PBEsol predicts that an Au atom occupying a Co lattice site in CoFe<sub>3</sub>Nb<sub>2</sub> (R-3m, #166) (1 out of 4) has a ΔE<sub>sub</sub> of 0.99 eV.
PBEsol gives Cs3CoH6 (Fm-3m) a low-frequency dielectric constant of 10.4.
r2SCAN+rVV10 gives a two-dimensional (2D) nanosheet of h-ditungsten trinitride (2 layers thick) an electronic DOS in a window of about ±0.2 eV centered on the Fermi energy of 0.358 states/eV per atom.
r2SCAN+rVV10 predicts that Hf<sub>2</sub>O<sub>11</sub>Pb<sub>4</sub>SeTi<sub>2</sub> (P1, #1) (closely spaced dopants) (remark: doubtful: it includes the strain energy of another functional's geometry) has a pair interaction energy (negative = attractive) of -1.346 eV.
PBEsol predicts that Sc2Mn2CSi2 (I4/mmm) has a transverse acoustic velocity v<sub>T</sub> in polycrystalline form of 4.673 km s⁻¹ and a Debye temperature from elastic constants of 646.7 K.
AM05 gives CoSe<sub>4</sub>V<sub>2</sub> (C2/m, #12) (remark: doubtful: the average over energy may be far from the value at the Fermi level itself, and can even change the other way) an electronic DOS in a window of about ±0.4 eV centered on the Fermi energy of 0.825 states/eV per atom.
r2SCAN gives a neutral Zr vacancy defect in Ba<sub>2</sub>GeO<sub>6</sub>Zr (Fm-3m, #225) (simulation box of 40 atoms) (remark: doubtful: the moment doesn't fit the electron count, so bands are partly filled on this k-mesh) a net spin magnetic moment per cell of 3.336 Bohr magnetons and a highest spin magnetic moment among all atomic sites of 0.311 Bohr magnetons.
rev-vdW-DF2 predicts that neutral interstitial H in ordered Hf<sub>1.5</sub>Zr<sub>0.5</sub>N (C2/m, #12) (simulation box of 36 atoms) has an electronic DOS in a window of about ±0.4 eV centered on the Fermi energy of 0.642 states/eV per atom.
vdW-DF-cx predicts that a Mg atom occupying a Bi lattice site (site 2 of 3) in bismuth(III) sulfide (P-1, #2) (1 out of 12) has a calculated maximum bandgap in the neighbourhood of the Fermi energy of 0.883 eV and a calculated HOMO-LUMO energy gap ΔE<sub>HL</sub> of 0.000 eV. Experimentally, undoped Bi2S3 (phase not stated) has a band gap of 1.3 eV (direct, approximate).
PET-OMat-S (machine-learned potential) predicts that Cd<sub>3</sub>SSe<sub>3</sub>TeZn<sub>2</sub> (Cm, #8) has an E<sub>form</sub> of -0.60 eV/atom.
SOGGA gives a Se atom occupying an O lattice site (next to 2 Ca and 3 Ti) in CaO<sub>4</sub>Ti<sub>2</sub> (Cmcm, #63) (1 out of 24) an electronic DOS in a window of about ±0.4 eV centered on the Fermi energy of 0.438 states/eV per atom.
HSE06 predicts that LiRhSe<sub>2</sub> (P-3m1, #164) has a calculated maximum bandgap in the neighbourhood of the Fermi energy of 1.393 eV and a calculated HOMO-LUMO energy gap ΔE<sub>HL</sub> of 1.393 eV.